First-principles data

(0 0 1) ordered ZnGe0.5Si0.5N2 surface (P21) by r2SCAN -> γ_surf 2.00 J/m²
(2 1 0) beta-LiAl surface by r2SCAN -> γ_surf 0.96 J/m²
Nd2Co13Ru4 (R3m), (10-11) surface by r2SCAN -> γ_surf 1.85 J/m²
Fe8Al (R-3), (11-23) surface by r2SCAN -> γ_surf 2.53 J/m²